With r2SCAN+D3(BJ)-ATM, we obtain for vanadium at the aluminum position in chalcopyrite silver thioaluminate (substitution level 1/8) a substitution energy of 0.92 eV.
Calculations on La substituting for Y (next to 6 Zn) in YZnSn (space group P63/mmc) (1 in 12) with SevenNet-0 (machine-learned potential) yield a substitution energy of -0.05 eV.
With TM, we obtain for Ir substituting for V in zircon-type LuVO4 (space group I41/amd) (1 in 6) (remark: doubtful: it includes the strain energy of another functional's geometry) a substitution energy of 8.75 eV.
Calculations on zirconium at the tungsten position in WZnAl2 (space group I-4m2) (substitution level 1/9) with r2SCAN yield a substitution energy of -0.39 eV.
With r2SCAN-L, we obtain for platinum at the rhodium position in Mg2RhBiO6 (space group R3) (substitution level 1/4) (remark: doubtful: it includes the strain energy of another functional's geometry) a substitution energy of 1.01 eV.
Calculations on chlorine at the sulfur position (4-fold site) in Sc3S4 (space group P-1) (substitution level 1/16) with PET-OMat-S (machine-learned potential) yield a substitution energy of 0.00 eV.
With r2SCAN, we obtain for Mn substituting for Ni (5-fold site) in La2Ni3ZnSi4 (space group C222) (1 in 9) a substitution energy of 0.99 eV.
With LDA, we obtain for cadmium at the gallium position in Ca3Mg2Ga (space group C2/m) (substitution level 1/6) (remark: doubtful: it includes the strain energy of another functional's geometry) a substitution energy of 0.33 eV.